Calculated properties

[GGA-PBEsol] Ta₄NiP in P4/mcc: cell volume per atom = 15.2 Å3/atom
[HSE06 hybrid DFT] BaMgAg in P4/nmm, (100) surface, 4.7 Å film: computed Eg = 0.00 eV
[r²SCAN+D3(BJ)] MnCoS₂ in P4̄m2, 2D sheet, 3 layers: WF = 4.99 eV
[GGA-PBEsol] Mn2Fe3Ni7 in F222: K0 = 179 GPa
[optB88-vdW] AgCu₄Al₃ in P3m1: electronic density of states near the Fermi level (within about 0.4 eV) = 0.297 states/eV per atom
[DFT-LDA] Mg₆La₂Ge₃, (101̄0) slab, about 7 Å thick (on the ordered crystal's own axes), with Sn for the outermost Ge: electronic density of states near the Fermi level (within about 0.2 eV) = 0.467 states/eV per atom
[r²SCAN+rVV10] Y₂Ni₂O₅ in P4₂/m: cell volume per atom = 11.3 Å3/atom
[GGA-PBEsol] CaY2Cu in P4/mmm: electronic density of states near the Fermi level (within about 0.2 eV) = 1.292 states/eV per atom, mean Fermi speed = 2.233 10⁵ m/s, polycrystalline shear modulus in the Voigt-Reuss-Hill approximation = 19.80 GPa, isotropic Young's modulus in the Voigt–Reuss–Hill (VRH) scheme = 51.13 GPa, elastic tensor component C11 = 76.98 GPa, elastic tensor component C12 = 22.16 GPa
[HSE06 hybrid DFT] W₂Pt₄Ni₃, (100) slab, about 8 Å thick (on the ordered crystal's own axes), with Cu for the outermost Ni: WF = 4.06 eV
[r2SCAN meta-GGA] Cu₃AsS₂Se₂ in Fmm2, point defect W(As), 1 in 4: electronic density of states near the Fermi level (within about 0.4 eV) = 0.247 states/eV per atom
[SOGGA] YPt₂In in P2₁/m, (010) surface, 8.7 Å film: WF = 4.12 eV
[HISS] Ni₅Ge in C2/m, (100) surface, 14.7 Å film (remark: doubtful: the run may have ended in a false, metastable or unconverged electronic or spin state): electronic density of states near the Fermi level (within about 0.2 eV) = 0.218 states/eV per atom, degree of spin polarisation around EF = -5.10 %, largest local magnetic moment (spin contribution) = 0.864 Bohr magnetons
[HSEsol] Rh₈Sn in I4/mmm, (001) surface, 5.8 Å film: WF = 5.02 eV
[OFR2] Sr2Pd4PSb3 in P-4m2, Bi substituting for Sb (4-fold site), 1 in 12 (remark: doubtful: it includes the strain energy of another functional's geometry): ΔE_sub = 0.59 eV
[GGA-PBEsol] ZrTaAlC in P6₃mc, (101̄0) surface, 5.5 Å film: surface energy per unit area = 2.62 J/m²
[GGA-PBEsol] MnNiSn in F-43m, Al substituting for Ni, 1 in 8 (remark: doubtful): electronic density of states near the Fermi level (within about 0.4 eV) = 0.483 states/eV per atom
[MVS] massicot (PbO): effective mass of electrons = 0.36 m0
[GGA-PBEsol] PtCu₅ in Cm, point defect Va(Cu)⁰ (site 3 of 5), 36-atom cell: electronic density of states near the Fermi level (within about 0.4 eV) = 0.402 states/eV per atom
[optB88-vdW] Cs₂CdAsH in P2₁/m, (100) surface, 14.5 Å film: ionization energy = 1.81 eV
[r2SCAN meta-GGA] Tl₂Cu₂HfSe₄ in C2/m, (010) surface, 5.8 Å film: electron affinity (EA) = 3.59 eV
[HSE12s] IrCu₂Al₄ in Cmmm: electronic density of states near the Fermi level (within about 0.4 eV) = 0.194 states/eV per atom
[GGA-PBEsol] Mg₄Al₇Ge in C2, close pair: electronic density of states near the Fermi level (within about 0.4 eV) = 0.428 states/eV per atom
[PBEsol+D4] CaAl₄ in I4/mmm, (100) surface, 6.4 Å film: surface energy per unit area = 1.08 J/m²
[r2SCAN meta-GGA] CdZn₅SeTe₅ in P3m1, point defect Fᵢ⁰, 36-atom cell: max. displacement of host atoms = 0.301 Å
[optB88-vdW] MgTiZn₂ in P4/mmm: electronic density of states near the Fermi level (within about 0.4 eV) = 0.588 states/eV per atom
[HSE06 hybrid DFT] ordered HgSe₀.₅Te₀.₅ in R3m: enthalpy of formation = -0.28 eV/atom
[r²SCAN+SOC] Sc₆PdSi₂ in P31m, point defect As(Si), 1 in 6 (remark: doubtful: it includes the strain energy of another functional's geometry): ΔE_sub = -1.43 eV
[HISS+SOC] Li₃Ba₂NbN₄ in C2/c, (001) surface, 19.1 Å film: electron affinity (EA) = 1.02 eV
[r²SCAN+SOC] Y₆PdIn₂ in P6̄2m: electronic density of states near the Fermi level (within about 0.4 eV) = 1.284 states/eV per atom
[rMS-RPBEl] Mg₁₄YSn in P6̄m2: electronic density of states near the Fermi level (within about 0.4 eV) = 0.502 states/eV per atom
[r2SCAN meta-GGA] Mg₄La₂IrCu in Amm2, point defect Oᵢ⁰, 24-atom cell: electronic density of states near the Fermi level (within about 0.4 eV) = 0.524 states/eV per atom
[r²SCAN+D3(BJ)] InGaSSe in R3m, neutral In-on-Se antisite (next to 3 In), 32-atom cell, from the pure elements (remark: doubtful): E_form = 2.96 eV